At the GGA-PBEsol level, TaAlSi (space group Fdd2) shows a resistivity at 300 K of 19.7 μΩ cm.
According to DFT-LDA, Hf$_2$WAu (space group P4/mmm) has an elastic Debye temperature of 240.2 K.
At the r²SCAN level, AlGaSb$_2$O$_8$ (space group P2) (-1% biaxial strain in the (001) plane) shows a lowest optical phonon at the zone centre (negative if imaginary) of 178.0 cm⁻¹, a mean electronic relative permittivity of 3.931 and a long-wavelength refractive index (mean over directions) of 1.983.
According to GGA-PBEsol, Sc$_2$SeTe (space group R3m) has a resistivity times mean free path, ρλ (mean over directions) of 23.10 10⁻¹⁶ Ω m², a resistivity times mean free path, ρλ (in the basal plane) of 20.60 10⁻¹⁶ Ω m², a resistivity times mean free path, ρλ (along c) of 30.51 10⁻¹⁶ Ω m², a Poisson's ratio (Hill average) of 0.263, a longitudinal speed of sound in a polycrystal of 4.972 km/s and a transverse speed of sound in a polycrystal of 2.818 km/s.
At the HSE level, Zr$_2$CuAl$_2$ (space group P4/mbm) (on the lattice of Zr2AuAl2) shows a density of states within about 0.2 eV of the Fermi level of 0.350 states/eV per atom.
According to GGA-PBEsol, AlN (+1.5% shear strain between [1-100] and [11-20]) has a calculated band gap of 4.07 eV. Measurements on unstrained AlN (wurtzite, P63mc) find a band gap of 6.2 eV (298 K).
At the GGA-PBEsol level, LaYLuAlO$_6$ (space group R3) shows a shear modulus (Hill average) of 74.85 GPa, a Young's modulus (Hill average) of 194.0 GPa, a highest zone-centre vibration of the computed cell of 685.2 cm⁻¹, an energy of mixing from Y2LuAlO6 and La2LuAlO6 in the R-3 structure of 4.119 meV/atom, a Poisson's ratio (Hill average) of 0.296 and a longitudinal speed of sound in a polycrystal of 6.031 km/s.
At the HSE level, Hf$_3$V$_3$C$_5$N (space group P4/mmm) (remark: doubtful) shows a net magnetic moment of 0.25 μB per atom.
According to GGA-PBEsol, Mo$_3$Ru (space group P4/mmm) has a density of states within about 0.2 eV of the Fermi level of 1.162 states/eV per atom, a mean Fermi velocity of 3.540 10⁵ m/s, a Drude plasma energy (mean over directions) of 6.497 eV, a Drude plasma energy (in the basal plane) of 6.639 eV, a Drude plasma energy (along c) of 6.205 eV and a resistivity times mean free path, ρλ (mean over directions) of 5.516 10⁻¹⁶ Ω m².
According to HSE, Ag$_2$InGaSe$_2$Te$_2$ (space group C2) has a lattice constant a of 8.884 Å, a lattice constant b of 11.96 Å, a lattice constant c of 6.213 Å, a density of 5.714 g/cm³, a mean distance to the nearest neighbour of 2.580 Å and a β of the conventional cell of 134.2 °.
At the GGA-PBEsol level, YInF$_4$ (space group C2/c) shows a transverse speed of sound in a polycrystal of 1.855 km/s and an elastic Debye temperature of 228.7 K.
According to HSE, Ti$_3$Mo (space group Immm) has a density of states within about 0.2 eV of the Fermi level of 0.869 states/eV per atom and a mean Fermi velocity of 3.470 10⁵ m/s.
At the GGA-PBEsol level, Mo$_5$Al (space group Cmmm) shows a lowest optical phonon at the zone centre (negative if imaginary) of 115.4 cm⁻¹.
According to SevenNet-0 (machine-learned potential), Mg$_3$Ga$_3$Si$_2$TaO$_{14}$ (space group P321) (remark: without LO-TO splitting) has a highest zone-center phonon frequency of 993 cm⁻¹.
At the r²SCAN+SOC level, HfNbSn (space group I4/mmm) shows a density of states within about 0.2 eV of the Fermi level of 0.452 states/eV per atom.
According to PET-OMAD-S+D3(BJ) (machine-learned potential), Bi$_3$SbSe$_6$ (space group R3m) has a shear modulus (Hill average) of 23.95 GPa, a Young's modulus (Hill average) of 61.63 GPa, an elastic constant C11 of 81.16 GPa, an elastic constant C12 of 26.96 GPa, an elastic constant C13 of 37.81 GPa and an elastic constant C33 of 66.26 GPa.
At the HSEsol level, CoAg$_5$ (space group Cmmm) (on the lattice of PtAg5) shows a density of states within about 0.2 eV of the Fermi level of 0.238 states/eV per atom, a spin polarisation near the Fermi level of -3.69 % and a largest spin moment on one atom of 2.071 μB.
At the r²SCAN+D3(BJ) level, MgMn$_2$O$_8$ (space group P$\bar{3}$m1) shows a calculated smallest direct gap of 1.911 eV.
At the MACE-MPA-0 (machine-learned potential) level, KLu$_2$NbO$_6$ (space group R3) shows a formation energy of -3.16 eV per atom.
According to r²SCAN, Sc$_2$Si$_2$O$_7$ (space group P2$_1$/c) has a density of 3.421 g/cm³, a mean distance to the nearest neighbour of 1.705 Å, a lattice constant a of 4.682 Å, a lattice constant b of 10.18 Å, a lattice constant c of 5.292 Å and a β of the conventional cell of 96.76 °. In experiments on Sc2Si2O7 (thortveitite, C2/m), the density is 3.3 g/cm³.
At the DFT-LDA level, Mn$_2$Al$_2$SiGe (space group Imma) (remark: doubtful: it includes the strain energy of another functional's geometry) shows a formation energy of -0.22 eV per atom.
According to r²SCAN, LaZrCu$_2$Sb$_2$ (space group P$\bar{3}$m1) has a density of 7.610 g/cm³, a mean distance to the nearest neighbour of 2.704 Å, a lattice constant a of 4.275 Å, a lattice constant c of 8.281 Å and a mean distance from the Cu site to its 7 nearest neighbours of 2.817 Å.
At the SCAN+rVV10 level, Na$_2$ZnSiS$_4$ (space group I$\bar{4}$) shows a volume of 21.4 Å³ per atom.
At the AM05 level, Mo2N (space group R-3m) (remark: without LO-TO splitting) shows a highest zone-center phonon frequency of 641 cm⁻¹.
According to GGA-PBEsol, WRu2Zn (space group Fm-3m) (at 7.5 GPa) has a lowest optical phonon at the zone centre (negative if imaginary) of 149.2 cm⁻¹.
According to DFT-LDA, BaCaSn$_3$O$_8$ (space group Cm) has a mean electron effective mass of 0.35 electron masses.
At the r²SCAN+rVV10 level, GeSe (space group R-3m) (remark: doubtful: the gap is so narrow that the bands may be crossed or inverted) shows a calculated band gap of 0.10 eV. In the lab, GeSe (orthorhombic) shows a band gap of 1.2 eV (approximate value).
According to GGA-PBEsol, Cs$_2$SiClBr$_5$ (space group I4mm) (remark: without LO-TO splitting) has a highest zone-center phonon frequency of 388 cm⁻¹.
At the PET-OMat-S (machine-learned potential) level, ScTi$_5$W$_2$Zn$_4$ (space group I4/mmm) shows a formation energy of -0.18 eV per atom.
According to r²SCAN, Mo$_2$CuRh (space group I4/mmm) has a resistivity times mean free path, ρλ (in the basal plane) of 6.332 10⁻¹⁶ Ω m² and a resistivity times mean free path, ρλ (along c) of 9.037 10⁻¹⁶ Ω m².
At the GGA-PBEsol level, HfNi$_5$ (space group Cmmm) shows a lowest optical phonon at the zone centre (negative if imaginary) of 129.7 cm⁻¹.
According to PBEsol+DMFT, HfTiN$_2$S (space group I4mm) (-0.5% biaxial strain in the (001) plane) has a largest lasting moment of a d shell in the paramagnet of 0.000 μB and a largest instantaneous moment of a d shell of 1.328 μB.